Computed values

orthorhombic SrFeN (Cmcm) was studied in r2SCAN, where its crystallographic density D_x equals 4.33 g/cm^3, its energy relative to competing phases equals 123 meV per atom and its cohesion energy equals 4.25 eV atom⁻¹. Within r2SCAN, trigonal KBiIrO₆ (P312) is found to have a crystallographic density D_x of 5.92 g/cm^3, an energy relative to competing phases of 64 meV per atom and a cohesion energy of 4.03 eV atom⁻¹. Within r2SCAN+rVV10, Ti4CO2 (P-3m1) is found to have a crystallographic density D_x of 5.02 g/cm^3, an energy relative to competing phases of 184 meV per atom, a cohesion energy of 6.57 eV atom⁻¹ and a density of states at the Fermi level of 0.49 per eV per atom. Within r2SCAN+U, orthorhombic GaTiO₃ (Pnnm) is found to have a crystallographic density D_x of 4.51 g/cm^3 and an energy relative to competing phases of 18 meV per atom.